With r2SCAN, we obtain for ScCrPd₄Ga₂ (space group No. 123) a shear modulus of 44.2 GPa, an E of 121 GPa, a Poisson ratio of 0.36, a density of 9.08 g/cm3, a bulk modulus (K) of 147 GPa and a universal anisotropic index of 2.8.
With r2SCAN, we obtain for CaYNi2Ge4 (space group Amm2) a shear modulus of 47.6 GPa, an E of 123 GPa, a Poisson ratio of 0.29, a density of 6.23 g/cm3, a bulk modulus (K) of 95.0 GPa and a universal anisotropic index of 0.27.
Calculations on MgPd2Au (space group P4/mmm) with r2SCAN yield a shear modulus of 45.1 GPa, an E of 122 GPa, a Poisson ratio of 0.35, a density of 11.4 g/cm3, a bulk modulus (K) of 139 GPa and a universal anisotropic index of 2.5.
With r2SCAN, we obtain for FeIr₅ (space group No. 123) a shear modulus of 198 GPa, an E of 495 GPa, a Poisson ratio of 0.25, a density of 20.3 g/cm3, a bulk modulus (K) of 326 GPa and a universal anisotropic index of 0.22.
Calculations on BaYAgO₃ (space group No. 11) with r2SCAN yield a shear modulus of 20.7 GPa, an E of 57.8 GPa, a Poisson ratio of 0.39, a density of 5.70 g/cm3, a bulk modulus (K) of 89.0 GPa and a universal anisotropic index of 1.9.
With r²SCAN+rVV10, we obtain for Y₄PTe₂S (space group No. 10) a shear modulus of 50.0 GPa, an E of 124 GPa, a Poisson ratio of 0.24, a density of 5.55 g/cm3, a bulk modulus (K) of 79.4 GPa and a universal anisotropic index of 0.94.
Calculations on Mg₅CuGa₂ (space group No. 194) with r2SCAN yield a shear modulus of 33.3 GPa, an E of 83.4 GPa, a Poisson ratio of 0.25, a density of 3.45 g/cm3, a bulk modulus (K) of 55.6 GPa and a universal anisotropic index of 0.54.
Calculations on ScTaFe2 (space group Fm-3m) with r2SCAN yield a shear modulus of 82.3 GPa, an E of 200 GPa, a Poisson ratio of 0.21, a density of 9.71 g/cm3, a bulk modulus (K) of 116 GPa and a universal anisotropic index of 0.26.
Calculations on Li₄FeRuO₆ (space group No. 5) with r²SCAN+U yield a shear modulus of 69.1 GPa, an E of 171 GPa, a Poisson ratio of 0.24, a density of 4.35 g/cm3, a bulk modulus (K) of 107 GPa and a universal anisotropic index of 0.75.
With r2SCAN, we obtain for La₃Si₅ (space group No. 63) a shear modulus of 44.6 GPa, an E of 112 GPa, a Poisson ratio of 0.26, a density of 5.11 g/cm3, a bulk modulus (K) of 77.5 GPa and a universal anisotropic index of 0.10.
With r2SCAN, we obtain for Ta₂Nb₂Pd (space group No. 69) a shear modulus of 45.2 GPa, an E of 126 GPa, a Poisson ratio of 0.39, a density of 12.5 g/cm3, a bulk modulus (K) of 191 GPa and a universal anisotropic index of 1.0.
With r2SCAN, we obtain for Ni3Zn2Al8 (space group Cmmm) a shear modulus of 66.2 GPa, an E of 165 GPa, a Poisson ratio of 0.25, a density of 4.49 g/cm3, a bulk modulus (K) of 110 GPa and a universal anisotropic index of 0.42.
Calculations on Ta₃Ru₃Pt₂ (space group No. 47) with r2SCAN yield a shear modulus of 125 GPa, an E of 325 GPa, a Poisson ratio of 0.30, a density of 16.7 g/cm3, a bulk modulus (K) of 277 GPa and a universal anisotropic index of 0.33.
Calculations on Fe₃Co₃Ni₂ (space group No. 71) with r2SCAN yield a shear modulus of 89.0 GPa, an E of 233 GPa, a Poisson ratio of 0.31, a density of 8.55 g/cm3, a bulk modulus (K) of 200 GPa and a universal anisotropic index of 3.0.
With r2SCAN, we obtain for Sc₂SiSe (space group No. 123) a shear modulus of 50.4 GPa, an E of 126 GPa, a Poisson ratio of 0.25, a density of 4.01 g/cm3, a bulk modulus (K) of 85.5 GPa and a universal anisotropic index of 1.1.
Calculations on Rh₂CuZn₃ (space group No. 65) with r2SCAN yield a shear modulus of 72.5 GPa, an E of 191 GPa, a Poisson ratio of 0.31, a density of 9.86 g/cm3, a bulk modulus (K) of 172 GPa and a universal anisotropic index of 1.2.